Compound  Space group  Case  Functional  Remark  Result
HfCp(NMe2)3 adsorbed on bare hexagonal La2O3(0001)  -  coverage 0.83 per nm², intact  r2SCAN+rVV10  not checked against measurements  Ead (negative values indicate attraction to the surface) -2.21 eV
O vacancy in the near-interface region of SiO2 on polar-face 4H-SiC  -  3.5 Å into the amorphous SiO2 from interface 1, the Si face, (0001), of 4H-SiC against SiO2, total charge 0, reaction: Si-Si + a free H atom → Si• + H-Si, or a bridge of H  HSE06 + transition-state theory with a kT/h prefactor  one path at one site in one model; the products have a lower arrangement; not checked against measurements  log10 kr (s⁻¹, ZPE-corrected, T = 125 °C) -11.4; log10 kr (s⁻¹, ZPE-corrected, T = 400 °C) -1.2
hydrogen interstitial near the interface between orthorhombic Hf0.5Zr0.5O2(100) and amorphous SiO2  -  6.4 Å from interface 1 in a-SiO2, bonded to 1 O for q = +1 and to 1 Si for q = -1  HSE06  one site in one model; a metastable level; the H stays a proton, with its electrons on the stack's own atoms; this method missed its lab check; includes rebonding  vertical level for charge 0 → +1 above the VBM of orthorhombic Hf0.5Zr0.5O2 1.08 eV; reorganization energy in the final charge state, q = 0 → +1 3.68 eV; configuration-coordinate difference ΔQ between the +1 and 0 charge states 8.7 amu^½ Å
Co(CH2CHCH2)(CO)3 adsorbed on Co/Si-terminated CoSi(100) precovered with 5.1 CH3 per nm²  -  1.56 nm² cell  rev-vdW-DF2  this method missed its lab check on clean surfaces  adsorption energy, with more negative values meaning stronger binding -1.22 eV
adsorbate-free W(110)  -  reaction AlCl3 → AlCl2* + Cl* (dissociative adsorption), 1.13 nm² surface cell  rev-vdW-DF2//r2SCAN+rVV10  not checked against measurements  adsorption energy before reaction (negative if bound) -2.42 eV; reaction energy from separated reactants to product -2.62 eV; energy change from the separated reactants to the product, at the best site located -2.75 eV
Sn–O bond cleavage in Sn(OH)2F-OSn(OH)3 (a cluster model of SnO2) by HF in aqueous solution  -  3 additional explicit water molecules, 1 M etchant, pathway in which the metal first binds the incoming group  ωB97M-V/C-PCM//B3LYP-D4  this method missed its lab check; the change with temperature is unreliable; the metal has fewer neighbors than in many solids, so may react far more easily than its film; the metal may hold too few waters; ωB97M-V's barriers on metals are below measured ones; forms with a further bridge, which can be much lower, were left out  lg(k/s⁻¹) per bond from Eyring theory at 80 °C and c(etchant) = 1 mol/L 4.4
OH-terminated α-cristobalite SiO2(101) bearing 4.9 single Si–OH groups per square nanometer  -  O atom (in C5H14OSbSiTe; bonded to C and Sb; accepting an H bond from O) of the adsorbed product of the step O-Sb(OEt)2* + Te(SiMe3)2 → O-Sb(OEt)(Te(SiMe3))* + SiMe3(OEt) (earlier: Sb(OEt)3 binds at O-H and loses OEt as EtOH), adsorbate coverage of 0.61 per nm²  r2SCAN ΔSCF on r2SCAN+rVV10 geometries  not checked against measurements; the product may have lower forms; less sure, as electrons probably drifted into a level that the hole pulls down  core-level O 1s binding-energy shift (relative to O bonded to C and Sb in gaseous Sb(OEt)3) 0.19 eV; final-state (screening) part of the O 1s shift (relative to O bonded to C and Sb in gaseous Sb(OEt)3) -0.85 eV
amorphous In-Zn oxide (In:Zn = 2:1)  -  In atom (with a share of the trapped electrons; neighbours O at 2.14, 2.15, 2.15 and 2.21 Å; nearest metal In at 2.73 Å; 2.3 Å from the defect) at an O vacancy holding one H (charge -1; as H on metal; the missing O was bonded to 3 In; nearest metals In at 1.7 Å, In at 2.3 Å, In at 2.5 Å, In at 3.0 Å and In at 3.0 Å)  r2SCAN ΔSCF  not checked against measurements; a learned potential made the glass; the structure isn't a minimum in HSE06; it may ionize in a larger cell; metals trap two of the electrons, and in HSE06 such forms are almost never as stable as charge +1; without the cell's charged background, about 0.2 eV higher per unit of positive charge  In 3d chemical shift in binding energy, referenced to the average of all In sites in the defect-free film -0.26 eV
the reaction Si3H8* → SiH3SiH2SiH2* + H* on Si-terminated TaSi2(10-12) precovered with 6.5 I per nm²  -  1.53 nm² cell  rev-vdW-DF2  this method missed its lab check on clean surfaces' barriers; the surface itself rearranges; an adsorbed state may be short-lived; the search may have missed a lower arrangement of the layer; the barrier may be far too high, as the top wasn't joined to the reactant; no saddle, as the path falls straight to the products; further bonds break past the saddle  proposed-path peak energy vs. separately adsorbed products 1.03 eV
gaseous SbMe2Ph  -  name: dimethyl(phenyl)antimony  G0W0@ωB97X-D3(BJ)//ωB97X-D3(BJ)  not checked against measurements  EB of occupied level 14 (numbered from the HOMO, degenerate levels grouped) 19.4 eV; EB of occupied level 15 (numbered from the HOMO, degenerate levels grouped) 21.9 eV; EB of occupied level 16 (numbered from the HOMO, degenerate levels grouped) 22.5 eV; EB of occupied level 17 (numbered from the HOMO, degenerate levels grouped) 23.4 eV; EB of occupied level 18 (numbered from the HOMO, degenerate levels grouped) 26.2 eV
rearranged form of bare C54-TiSi2(001), after adsorbing 7.7 I per nm²  -  removal of one surface atom as TiI2(g), 1.57 nm² surface cell  rev-vdW-DF2//r2SCAN+rVV10  not checked against measurements; a rebuilt layer, which a real surface needn't reach; an upper bound  lowest removal energy found among the sites, with any ligands supplied by the surface 3.05 eV
Al(N(CH3)2) adsorbed on Al/Co-terminated CoAl(110) precovered with 14.3 Al per nm²  -  surface cell area 0.91 nm²  RPBE//rev-vdW-DF2  the same calculation in rev-vdW-DF2 missed its lab check on clean surfaces  formation energy taking Al(s), CH4(g), NH3(g) and H2(g) as the reference states 1.47 eV; change in adsorbate binding energy from the clean surface (positive = weakened, negative = strengthened) 0.66 eV
GaN(10-10), with one F on each top Ga and one H on each top N  -  Cl atom (in Cl4Hf; bonded to Hf, and to Ga of the surface; accepting an H bond from N) of reacted HfCl4 (turned into Cl4FHf (with F from the slab, on F and Ga)), adsorbate coverage of 1.01 per nm²  HSE06 ΔSCF on r2SCAN+rVV10 geometries  its lab check passed, but had no case like this; other products may be lower  Cl 2p3/2 BE (vs. E_vac of the adsorbate-free surface, one-point calibration to experiment) 205.41 eV
substrate-free ZrO2 film with a thickness of 8 cation layers, cut parallel to the (011) plane of the polar Pca21 crystal  -  c-axis polarization, 1 HCl added to each side of the slab, in-plane cell area 38 Å²  r2SCAN+rVV10  not checked against measurements; includes the effect of the field from its faces' net charge; the bare film is only metastable; it may have no barrier to the lower form; only metastable  energy of adsorption on the initially bare film, per HCl (negative when energetically favoured) -2.412 eV
O vacancy occupied by a single H atom in amorphous In-Ga-Sn-O (In:Ga:Sn = 1:1:1)  -  site mean  HSE06 (relaxed in HSE06)  a learned potential made the glass; not checked against measurements; the RPA puts such levels lower in energy; some of its traps are shallow in r2SCAN, and may ionise in a larger cell; at some sites another trap is over 1 eV lower  (+1/-1) CTL below the CBM -0.68 eV; depth of the ε(+1/-1) transition level below the CBM, after any downhill hop at each charge -0.82 eV
an N dangling bond (backed by three Ga) with added F near the interface of Al2O3 on GaN(0001)  -  1.2 Å into the GaN from interface 2, the N face, (000-1), of GaN against Al2O3  HISS  one site in one model; the site was built around H, so may be tight; a lower structure may be missing; not checked against measurements  F binding energy at fixed charge state q = 0 (free-atom reference, positive = bound) 2.58 eV; binding energy (BE) relative to gas-phase atomic F (EF − E_VBM = 0 in GaN, positive means bound) 2.58 eV
single Ni impurity atom in amorphous BN with sp² bonding  -  charge state q = +2, electron chemical potential at midgap, average over the cells' most stable sites  r2SCAN  not checked against measurements; the glass is a bond-switching model; the glass settled further in some cells  solution energy with bulk nickel as the reference state 2.53 eV; insertion energy relative to an isolated Ni atom -2.06 eV
an O vacancy with added H near the interface of amorphous ZrO2 on amorphous Al2O3  -  0.6 Å into the amorphous ZrO2 from interface 1  HSE06  one site in one model  net spin magnetic moment in charge state -1 0.00 μB; nearest-neighbor distance of the H atom, to Zr, charge state -1 1.881 Å; intrinsic atomic orbital charge, H atom, q = -1 -0.21 e
formation of [Sb(C10H13N2O8)] from [Sb(OH)3] and C10H16N2O8 in aqueous solution with release of 3 H2O  -  ligand, in any protonation state: ethylenediaminetetraacetate  r2SCAN-D4/SMD//B3LYP-D4 with no outer waters  not checked against measurements, and ωB97M-V/SMD's mean absolute error on binding constants is 9.3 log units  decadic logarithm of Keq at 25 °C 12.0
In-Ga-Zn oxide (amorphous, 2:1:3 metal atomic ratio)  -  In atom (bonded to 6 O; 2.48 Å from the defect) at interstitial H (charge +1; as a hydroxyl; nearest metals In at 2.5 Å, Zn at 2.6 Å, In at 2.6 Å, Zn at 2.7 Å and Zn at 2.8 Å)  r2SCAN  not checked against measurements; a learned potential made the glass; without the cell's charged background, about 0.2 eV higher per unit of positive charge; with the core hole its sign may differ  initial-state indium 1s core-electron binding energy minus its mean value in the film without defects -0.05 eV; initial-state In 1s core-level shift (CLS) from the same atom's binding energy in the pristine structure 0.13 eV
C-type yttrium oxide  -  complex of an Al-on-Y substitution and an Al-on-Y substitution, charge -1, spin 1/2, on the Y site with 6 O at a mean 2.28 Å and the Y site with 6 O at a mean 2.28 Å, about C1 symmetry, nucleus: Y with 6 O at 2.23 to 2.39 Å, 3.76 Å from the atom with the most spin  DD-PBE0 on HSE06 geometries  hardly checked against measurements for such a metal; the orbital term is left out, and may be large; the isotropic part lacks core polarization  isotropic HFCC of ⁸⁹Y -42.0 MHz; A_dip(⁸⁹Y) (A∥ = A_iso + 2A_dip) -4.20 MHz
oxidative addition NiCl2(g) + CH4(g) → NiH(CH3)Cl2(g)  -  -  transition-state theory with Eckart tunneling on r2SCAN-D4//ωB97X-D3(BJ)  the same calculation in ωB97M-V missed its lab check on rates; needs a change of spin, so may be far slower; may be far slower at low pressure; a path in another spin may be far faster  log10 of the high-pressure rate constant k∞ (cm³ molecule⁻¹ s⁻¹) on the triplet potential energy surface at T = 100 °C -40.3; log10 of the high-pressure rate constant k∞ (cm³ molecule⁻¹ s⁻¹) on the triplet potential energy surface at T = 200 °C -33.8; log10 of the high-pressure rate constant k∞ (cm³ molecule⁻¹ s⁻¹) on the triplet potential energy surface at T = 300 °C -29.6; log10 of the high-pressure rate constant k∞ (cm³ molecule⁻¹ s⁻¹) on the triplet potential energy surface at T = 400 °C -26.6
monoclinic HfO2  P21/c  Al on Hf's site next to S on O's site, charge 0, spin 1/2, on the O site with 3 Hf at a mean 2.08 Å, about C1 symmetry, nucleus: O with 3 Hf at 2.05 to 2.14 Å, 2.67 Å from the atom with the most spin  HSE06  this charge is never the stable one  ¹⁷O isotropic hyperfine coupling constant -9.46 MHz; anisotropic ¹⁷O hyperfine coupling constant b (A∥ = a + 2b) -7.07 MHz; oxygen-17 quadrupole coupling constant (QCC) 2.25 MHz; asymmetry parameter η 0.21; local spin population from Voronoi analysis 0.042 electrons; s-orbital spin population in the atom's PAW sphere 0.001 electrons
GeH2(OH)-GeH3 as a germanium cluster model, Ge-Ge bond oxidized by H2O2(aq) with F⁻(aq)  -  one-step oxidation by 1 molar preassociated etchant with 3 added explicit waters  ωB97M-V/SMD//B3LYP-D4  this method missed its lab check  reactant-complex free energy at 25 °C, referenced to the free reactants 9.4 kJ mol⁻¹; TS free energy vs. isolated reactants (2 new Ge-O bonds, Ge-Ge and O-O cleaved, H transfer) at 25 °C 133.3 kJ mol⁻¹; relative free energy of the product complex (PC) at 25 °C, with the sum of the isolated reactants set to zero -353.7 kJ mol⁻¹